Calculated properties

HSE06+D3(BJ) predicts that TiSnS2Te2 (#156) has a V/N of 24 Å³/atom. MACE-MPA-0 (machine-learned potential) gives Ta2WSiC4 (#156) (remark: without LO-TO splitting) an ω_max(Γ) of 590 cm-1. PBEsol0 predicts that LiFeF6 (#148) (shear strain of +3.6% between the [0001] and [11-20] directions) (remark: without LO-TO splitting) has an ω_max(Γ) of 705 cm-1. PET-OMat-S (machine-learned potential) gives YFeSi (#129) (remark: without LO-TO splitting) an ω_max(Γ) of 376 cm-1. OFR2 predicts that LaAuSn (#186) (biaxial ε∥ = +1%, (0001) plane) has a ΔE vs. the undeformed cell of 2.844 meV/atom and a mean in-plane stress σ∥ (positive = tensile) of 1.449 GPa. GFN1-xTB (tight binding) predicts that BeTe (#216) (shear strain of +2.25% between the [110] and [001] directions) has a ΔE vs. the undeformed cell of 2.522 meV/atom and a shear stress component of 1.678 GPa. PBEsol predicts that InGa5Al2As8 (#160) (remark: doubtful: the gap is so narrow that the bands may be crossed or inverted) has a theoretical Eg (direct) of 0.130 eV. r2SCAN gives Mg2Sc2MoWO8 (#12) (remark: not the ground state; doubtful: the cells may be in different spin or electronic states, so their differences needn't come from the stated change) a V/N of 12 Å³/atom. LDA gives Pb2CdS2Se (P-3m1) a V/N of 24 Å³/atom. HSE06 gives ordered BaS0.5Te0.5 (#166) a theoretical band-gap energy of 2.4 eV. MACE-MPA-0 (machine-learned potential) gives TaTiCN (#44) a bulk modulus B of 299 GPa. PET-MAD-S 1.6 (machine-learned potential) gives Mg2La2Au2Si3Ge (C2) (remark: without LO-TO splitting) an ω_max(Γ) of 377 cm-1. r2SCAN gives MgCdZn2Te3S (Cm) a formation enthalpy of -0.7 eV atom⁻¹. PBEsol predicts that Sn4SSe2Te (#10) (at the lattice parameters of Pb4SSe2Te) (remark: without LO-TO splitting) has an ω_max(Γ) of 141 cm-1. HSE06 gives chalcopyrite MgSiSb2 a theoretical band-gap energy of 1.5 eV. PBEsol predicts that ordered ZnS0.2Te0.8 (#44) has a bulk modulus B of 54 GPa.